Cr(SO4)F (C2/c) was studied in HSE06 with independent particles, where its HSE06 Abbe number equals 44.8, its ion-clamped IPA dielectric constant computed on HSE06 bands equals 2.84 and its α at 193 nm based on the HSE06 electronic structure equals 22.90 per μm.

NaLaPt2O6 (P21/m) was studied in HSE06 with independent particles, where its HSE06 Abbe number equals 13.6, its ion-clamped IPA dielectric constant computed on HSE06 bands equals 5.62 and its α at 193 nm based on the HSE06 electronic structure equals 106.43 per μm.